## α-cristobalite SiO2(101) with 4.9 single silanols per nm², band of the antisymmetric deformation of CH3 bonded to C (mixed with the scissor of CH2 bonded to C and N; 13 modes per cell) at the reacting site after the step O-H* + Hf(NEt2)4 → O-Hf(NEt2)3* + HNEt2, 1.6 nm² cell
r²SCAN+rVV10 results
remark: such values missed their lab check in r2SCAN+rVV10; the product may have lower forms
intensity-weighted ⟨ν̃_harm⟩: 1481 cm^-1
vibrational wavenumber in the harmonic approximation with hydrogen exchanged for deuterium: 1068 cm^-1